According to r2SCAN ΔSCF on r2SCAN+rVV10 geometries, a surface Al atom (bonded to 2 F and 2 O, and to N of the adsorbate; 0.8 Å below the adsorbate-free surface's top heavy atom) beside intact adsorbed SiMe2(NMe2)2 on F-terminated amorphous Al2O3 (7.2 F nm⁻²) (at a coverage of 0.90/nm²) (remark: its lab check passed, but had no case like this; one small patch, and a learned potential made the glass; the surface is metastable, as it has a lower form; its calibration, in a metal, may not carry over) has an Al 2p3/2 core-level binding energy (CLBE, from the surface's pre-adsorption vacuum level, aligned to one measured peak) of 81.24 eV. According to PBEsol ΔSCF on r2SCAN+rVV10 geometries, a surface Al atom (bonded to 3 N, and to Ru of the adsorbate; 0.3 Å above the adsorbate-free surface's top heavy atom) beside intact adsorbed Ru(EtCp)2 on clean AlN(10-10) (at a coverage of 0.59/nm²) (remark: its lab check passed, but had no case like this; partly dissociated, with a bond stretched by over 18%; its calibration, in a metal, may not carry over) has an Al 2p3/2 core-level binding energy (CLBE, from the surface's pre-adsorption vacuum level, aligned to one measured peak) of 77.70 eV.